{"compound": "orthorhombic BaAu2P4(001)/tetragonal barium trisulfide (100) stack", "method": "r2SCAN+rVV10", "minimum interfacial distance [Å]": 2.18}
{"compound": "Pm-3m NdZn(110) on Fd-3m La2Hf2O7(110)", "method": "r2SCAN+rVV10", "minimum interfacial distance [Å]": 2.31, "interface dipole potential step ΔV [eV]": 1.19}
{"compound": "Fd-3m NdMg2(110) on Fd-3m ZnGa2O4(110)", "method": "r2SCAN+rVV10", "minimum interfacial distance [Å]": 1.99, "interface dipole potential step ΔV [eV]": -0.93}
{"compound": "hexagonal Ti2GaC(0001)/monoclinic tantalum pentoxide (110) stack", "method": "r2SCAN+rVV10", "minimum interfacial distance [Å]": 1.88, "interface dipole potential step ΔV [eV]": 1.36}
{"compound": "Fd-3m NdMg2(100) on F-43m AlP(100)", "method": "r2SCAN+rVV10", "minimum interfacial distance [Å]": 2.53, "interface dipole potential step ΔV [eV]": -2.23}
{"compound": "cubic Ba3SnO(111)/wurtzite-stannite Cu2HgSiSe4(010) stack", "method": "r2SCAN+rVV10", "minimum interfacial distance [Å]": 2.56, "interface dipole potential step ΔV [eV]": -2.06}
{"compound": "Pa-3 ZnSe2(110) on Fd-3m C(110)", "method": "r2SCAN+rVV10", "minimum interfacial distance [Å]": 2.03}
{"compound": "cubic iridium(111)/cubic aluminum arsenide (111)A stack", "method": "r2SCAN+rVV10", "minimum interfacial distance [Å]": 2.35, "interface dipole potential step ΔV [eV]": 0.26}
{"compound": "hexagonal YCu5(0001)/rhombohedral GST124(0001) stack", "method": "r2SCAN+rVV10", "minimum interfacial distance [Å]": 2.55, "interface dipole potential step ΔV [eV]": 0.21}
{"compound": "R-3m Sb(0001) on Cmcm Ta3N5(110)", "method": "r2SCAN+rVV10", "minimum interfacial distance [Å]": 2.67, "interface dipole potential step ΔV [eV]": -0.29}
{"compound": "orthorhombic perovskite SRO(100)/rhombohedral bismuth ferrite (11-20) stack", "method": "r2SCAN+rVV10", "minimum interfacial distance [Å]": 1.89}
{"compound": "double perovskite tricalcium tungstate (001)/orthorhombic strontium bismuth tantalate (100) stack", "method": "r2SCAN+rVV10", "minimum interfacial distance [Å]": 2.11, "interface dipole potential step ΔV [eV]": -2.92}